First-principles data

## α-cristobalite SiO$_{2}$(101) slab with single (Q3) silanols at a coverage of 4.9 nm⁻², surface O atom (bonded to Si, and to V of the adsorbate; 0.4 Å below the adsorbate-free surface's top heavy atom) beside the adsorbed product of the step O-H* + VO(OiPr)3 → O-VO(OiPr)2* + iPrOH, coverage 0.61 per nm²
PBEsol ΔSCF on r²SCAN+rVV10 geometries results
remark: its lab check passed, but had no case like this; the product may have lower forms
O 1s XPS binding energy referred to the vacuum level of the surface before adsorption and calibrated to a single measured peak: 537.17 eV
O 1s relative binding energy (substrate line set to zero): -0.77 eV

## F in place of one Al atom in the top plane of the Al-terminated θ-CuAl2(001) surface, F relaxes off the site
r²SCAN+rVV10 on rescaled rev-vdW-DF2 geometries results
remark: the same calculation in rev-vdW-DF2 missed its lab check on pure metals; metastable, as the impurity lies lower away from the site
energy to replace one aluminum atom with fluorine, referred to gaseous HF less half a molecule of H$_{2}$ and to solid aluminum: -1.49 eV
energy of segregation from the corresponding site 4.7 Å deep to this site (negative if favorable): -1.71 eV

## amorphous oxide with a metal composition of In:Ga:Zn = 4:2:3, In atom (bonded to 6 O at 2.10 to 2.36 Å), defect-free, quenched sample 4
LAK on r²SCAN geometries results
remark: such values missed their lab check, which had only other elements; a learned potential made the glass
¹¹⁵In quadrupolar coupling constant C_Q: 210 MHz

## oxygen interstitial (O_i) in a-In-Ga-Zn-O with In:Ga:Zn = 1:1:4, at a site where it rests at charge 0 as a peroxide ion, with O bonded to Zn at 2.00 Å, In at 2.23 Å, and O bonded to Zn at 1.97 Å, Zn at 1.98 Å
r2SCAN results
remark: a learned potential made the glass; not checked against measurements, and a related check on crystals missed; a single hole may be bound too weakly; one site in one model; includes a lasting rearrangement of the glass; a lower form of another sort isn't counted
transition level ε(0/-) measured down from the CBM: 0.69 eV
transition level ε(-/2-) measured down from the CBM: 0.94 eV
transition level ε(0/-) measured from the VBM: 0.57 eV
transition level ε(-/2-) measured from the VBM: 0.31 eV

## amorphous InGaZnO4 of low density (5.24 g/cm³), H atom (of a hydroxyl; nearest O at 0.973 and 2.14 Å; its O has Ga at 1.89 Å (which has 4 O), Zn at 2.02 Å (4 O)) at interstitial H (charge +1; as a hydroxyl; nearest metals Ga at 2.4 Å, Zn at 2.5 Å, Ga at 2.7 Å, Ga at 3.4 Å and Zn at 3.5 Å)
r2SCAN results
remark: such values missed their lab check, which had only other elements; a learned potential made the glass
C_Q(²H): 0.274 MHz
EFG asymmetry parameter η: 0.07

## clean Ru(0001) surface, reaction [C6H15O3Si]* + HfCl4 → Cl* + [C6H15O3Si]HfCl3* at a full inhibitor layer of trimethoxy(propyl)silane (bound by Si(nPr)(OMe)3 → SiC6H15O3* + ½ H2; 1.9 per nm²), 1.57 nm² cell, gas at 10 Pa
transition-state theory on r²SCAN+rVV10 results
remark: not checked against measurements; from a constrained structure, not a true saddle; with estimated vibrations
log10(ν / s⁻¹) of the reaction out of the adsorbed state at 250 °C: 13.1
log10 of the rate constant from the adsorbed state in s⁻¹ at 250 °C: 9.1

## t-HfO$_{2}$ (101) slab in vacuum (P42/nmc, 5 cation layers), indexed on a 3.6 × 3.6 × 5.2 Å cell, with 4 HF taken up on each face per 45 Å² cell
r²SCAN on r²SCAN+rVV10 geometries results
remark: not checked against measurements; it may have no barrier to the lower form; sensitive to the arrangement of H; only metastable
magnitude of the vacuum-level step across the film: 0.06 eV

## reaction P2* → 2 P* on Si-terminated C54-TiSi2(111)
optB88-vdW//rev-vdW-DF2 results
remark: not checked against measurements
reaction energy E$_{rxn}$, non-interacting separate adsorbates: -0.17 eV

## 5-atom Cu cluster on bare Si0.5Ge0.5(100), with buckled dimers (p(2×2)), unreacted with the surface
PBEsol results
remark: the same calculation in r2SCAN+rVV10 missed its lab check; an atom lies within the surface; rests on an intact structure that is metastable against reacting with the surface
energy of the heaped or upright form less the flat-lying form: -0.27 eV

## isolated neutral Mn–Tc atom pair, lowest electronic state found, relative to the separate atoms
scalar-relativistic Hartree-Fock results
remark: not checked against measurements
interaction energy at a separation of 0.6 Å: 983.9 eV
interaction energy at a separation of 0.7 Å: 534.7 eV
interaction energy at a separation of 0.8 Å: 298.8 eV
interaction energy at a separation of 0.9 Å: 174.7 eV
interaction energy at a separation of 1 Å: 106.2 eV
interaction energy at a separation of 1.1 Å: 66.55 eV

## dissociative attachment process e + TaFCl$_{3}$ → F⁻ + TaCl$_{3}$ in the gas phase
ωB97M-V//ωB97X-D3(BJ) results
remark: not checked against measurements; a ground state's spin is unsure; spin-contaminated
thermochemical onset at 0 K: 2.46 eV

## AlH$_{3}$F on W(110)
rev-vdW-DF2 results
net Bader charge of the adsorbate: -0.45 e
ΔΦ upon adsorption (1 adsorbate per 1.14 nm²): 0.52 eV
highest harmonic vibrational frequency of the adsorbate: 1617 1/cm

## tetragonal intermetallic TiAl (#123), C at a vacancy trap on the Ti sublattice, C next to 2 Al and 3 Ti, including the vacancy's formation, C taken from CH4 with release of H2, removed Ti referred to the pure element
PBEsol on rescaled r²SCAN geometries results
remark: not checked against measurements; run without spin, though r2SCAN would give the crystal moments; a site further from the vacancy may bind it more
solution energy without ZPE correction: 2.99 eV
zero-point-corrected dissolution energy (zero-point term from r²SCAN): 2.44 eV

## (Al, W)-codoped t-ZrO$_{2}$ (P42/nmc) with dopants on 12.5% and 6.25% of cation sites, respectively, stress-free, one quasi-random Zr26Al4W2O64 cell
r²SCAN+rVV10 results
remark: not checked against measurements; the tetragonal cell is distorted, and is tetragonal only on average
average high-frequency dielectric constant ε$_{∞}$: 4.94

## monoclinic ordered Hf$_{0.5}$Zr$_{0.5}$O$_{2}$ (#7), Ga at the Hf position (GaHf), polar orthorhombic phase, Hf and Zr in alternate (001) planes, charge -2, spin 1/2, about C1 symmetry, nucleus: O with 1 Hf at 2.01 Å, 1 Zr at 2.10 Å and 1 Ga at 2.12 Å, 2.12 Å from the atom with the most spin
HSE06 results
remark: this charge is never the stable one
¹⁷O hyperfine coupling (A$_{xx}$ + A$_{yy}$ + A$_{zz}$)/3: -57.8 MHz
¹⁷O anisotropic HFCC A$_{aniso}$ (A∥ = A$_{iso}$ + 2A_aniso): -5.96 MHz
quadrupolar coupling constant χ of oxygen-17: 2.02 MHz
EFG asymmetry parameter η: 0.76
net spin within the atom's Voronoi cell: 0.048 electrons
N$_{s}$↑ − N$_{s}$↓ in the atom's PAW sphere: 0.006 electrons

## gaseous CH3CF=CH2, name: 2-fluoropropene
ωB97M-V without VV10//ωB97X-D3(BJ) results
μ$_{tot}$: 1.62 D
rotationally averaged electronic polarisability in the static limit: 6.04 Å^3

## Hf$_{0.5}$Zr$_{0.5}$O$_{2}$ with the monoclinic P21/c crystal structure, clamped to the polar phase's (111) plane at -1% biaxial strain, in its own lowest orientation, one quasi-random Hf16Zr16O64 cell
LDA results
remark: not checked against measurements; the monoclinic phase is strongly distorted
shortest pseudocubic lattice parameter: 5.012 Å
pseudocubic lattice parameter b$_{pc}$, with a$_{pc}$ ≤ b$_{pc}$ ≤ c$_{pc}$: 5.127 Å
max(a$_{pc}$, b$_{pc}$, c$_{pc}$): 5.316 Å

## loss of one Br atom from adsorbed SiHBr$_{3}$ to the surface, forming SiHBr$_{2}$* and Br*, on Si-terminated TaSi$_{2}$(10$\bar{1}$2)
harmonic transition-state theory on RPBE//rev-vdW-DF2 results
remark: a lower path, on which other bonds change too, may exist
log10 k$_{b}$ (s⁻¹ per site, unit coverages) at 300 °C: 2.3
common logarithm of the reaction probability per molecule striking the surface from the gas at 300 °C: -10.7

## amorphous Al$_{2}$O$_{3}$ with 7.2×10¹⁴ OH/cm², reaction C4H12NSi* + H2 → C4H13NSi + H* at a full inhibitor layer of bis(dimethylamino)dimethylsilane (bound by SiMe2(NMe2)2 + H* → SiC4H12N* + C2H7N; 1.8 per nm²), 1.11 nm² cell, gas at 10 Pa
transition-state theory on ωB97M-V//r²SCAN+rVV10 results
remark: r2SCAN+rVV10 missed its lab check on layers' densities and losses; one patch of a glass that a learned potential made; the slab has a lower form; with estimated vibrations
log₁₀ of the net reaction rate per surface site (s⁻¹) at 150 °C, side reactions ignored: -26.8
log₁₀ of the net reaction rate per surface site (s⁻¹) at 250 °C, side reactions ignored: -20.9
log₁₀ of the net reaction rate per surface site (s⁻¹) at 350 °C, side reactions ignored: -16.9
log₁₀ of the net reaction rate per surface site (s⁻¹) at 450 °C, side reactions ignored: -14.0

## amorphous SiCN:H dielectric whose H atomic fraction is 39% (represented by Si$_{36}$N$_{22}$C$_{28}$H$_{54}$), reaction Si-H + HCl → Si-Cl + H2 of one molecule with one Si-H bond, at one 1.5 Å bond picked for a low product, with the attacked Si bonded to 1 H, 1 N and 2 C, and the leaving H to 1 Si
PBE0-D3(BJ) on r²SCAN+rVV10 geometries results
remark: barely checked against measurements; the glass is a bond-switching model; probably about 0.2 eV too low, to judge by coupled cluster on molecules
transition-state energy relative to the gas-phase molecule and pristine glass: 0.90 eV
energy barrier relative to the most stable pre-reaction complex at the bond: 1.28 eV

## gaseous SnCl2(OtBu), name: (tert-butoxo)dichlorotin
B2GP-PLYP-D3(BJ)//ωB97X-D3(BJ) results
remark: not checked against measurements
vertical ionisation energy (VIE): 8.82 eV
electron affinity at the fixed neutral geometry: 2.91 eV
EA (adiabatic): 3.77 eV
vertical detachment energy (VDE) of the anion: 4.40 eV

## amorphous Ga-Zn oxide (Ga:Zn = 1:5), O atom (of a hydroxyl; neighbours Zn at 1.92 Å (which has 4 O), Zn at 2.07 Å (4 O), Zn at 2.09 Å (4 O); H at 0.997 Å; 1.0 Å from the defect) at interstitial H (charge +1; as a hydroxyl; nearest metals Zn at 2.3 Å, Zn at 2.4 Å, Zn at 2.5 Å, Zn at 2.7 Å and Zn at 3.0 Å)
r²SCAN ΔSCF results
remark: a learned potential made the glass; without the cell's charged background, about 0.2 eV higher per unit of positive charge
E$_{B}$(O 1s) − ⟨E$_{B}$(O 1s, defect-free film)⟩: 1.66 eV

## ionizing collision of an electron with a free WSF$_{4}$ molecule producing WSF$_{3}$ + F⁺ + 2e
B2GP-PLYP-D3(BJ)//ωB97X-D3(BJ) results
remark: not checked against measurements
thermochemical onset at 0 K: 22.85 eV

## Ru_5 on clean GaN(10$\bar{1}$0), unreacted with the surface
r²SCAN+rVV10 results
remark: this method missed its lab check; a larger cell may hold a lower, longer shape
energy of the heaped or upright form less the flat-lying form: 0.42 eV

## monoclinic Ga$_{2}$O$_{3}$, F–vacancy defect pair (FO–VGa), charge 0, spin 1, on the Ga site with 4 O at a mean 1.84 Å and the O site with 3 Ga at a mean 1.91 Å, about C1 symmetry, nucleus: Ga with 4 O at 1.83 to 1.86 Å, 6.23 Å from the atom with the most spin
PBEsol on HSE06 geometries results
C$_{Q}$(⁶⁹Ga): -20.0 MHz
net spin within the atom's Voronoi cell: -0.002 electrons

## diamond-structure Si (Fd-3m) in which Ga replaces 1.85% of the atoms (N_Ga = 9.2×10²⁰ cm⁻³), periodic array of neutral dopants, at the undoped r2SCAN lattice, no spin-orbit coupling
HSE06 on r²SCAN geometries results
remark: this method missed its lab check
rigid-band optical mass of the undoped host at the same hole density: 0.376 mₑ
bare plasma frequency ω$_{p}$ of the pristine host under rigid-band p-type doping to the same carrier density: 1.84 eV

## Si dangling bond (backed by two Si and one O) with P in place of the Si near the interface of Al2O3 on Si(001), 0.6 Å into the Si from interface 2, the lower (001) face of Si against Al2O3
HSE06 results
remark: one site in one model; shallow levels aren't counted
stable defect charge at E$_{F}$ − E$_{V}$ = 0, with E$_{V}$ that of Si: 0.00 e
thermodynamically stable charge state for E$_{F}$ at the Si CBM: -2 e

## amorphous oxide with a metal composition of In:Ga:Zn = 1:4:1, Zn atom (bonded to 5 O at 1.92 to 2.25 Å), defect-free, quenched sample 2
HSE06 on r²SCAN geometries results
remark: such values missed their lab check; a learned potential made the glass; the sign means little, as η is near 1
⁶⁷Zn quadrupole coupling constant (C_Q): 12.4 MHz

## initial complex formed between AlH(CH$_{3}$)$_{2}$ and SiCl$_{2}$ in the gas phase en route to the insertion product AlH(SiCl$_{2}$CH$_{3}$)(CH$_{3}$), singlet
PBE0-D3(BJ)//ωB97X-D3(BJ) results
remark: not checked against measurements
relative enthalpy at 298 K (vs. separated reactants): -138.6 kJ mol⁻¹

## gaseous Bi(vinyl)3, name: trivinylbismuth
ωB97X-D3(BJ) results
distance from central Bi to ligand C: 2.216 Å
C-Bi-C bond angle: 95 °

## amorphous indium zinc oxide (In:Zn = 1:2 in atomic ratio) with interstitial hydrogen, charge -1, as a hydroxyl whose O is bonded to Zn at 2.06 Å, Zn at 2.23 Å, In at 2.27 Å, with the next O 1.69 Å from H
r2SCAN results
remark: a learned potential made the glass; this method's wavenumbers just missed their lab check
calculated harmonic O-H stretch frequency: 3037 1/cm
length of the O–H bond: 0.998 Å
Bader net charge on hydrogen: 0.61 e

## O vacancy in Ti$_{3}$AlC(001)/m-HfO$_{2}$(001)/Ti$_{3}$AlC(001), 4.9 Å from the electrode's outer plane at interface 1, in the monoclinic HfO2, at a site bonded to 3 Hf, 7.5×10¹³ per cm²
HSE06 results
remark: one site in one model; includes a false magnetism of the electrode; not checked against measurements
formation energy at the metal gate Fermi level, chemical potential from O$_{2}$ molecules: 6.51 eV
reaction energy for O scavenging from this site by the electrode, interstitial incorporation in its interior (negative = exothermic): 2.52 eV
gettering energy of this site's O at pre-existing C vacancies in the electrode (negative = favorable): 1.24 eV
segregation energy of this site's O to the nearer interface (negative = segregation favored): 1.15 eV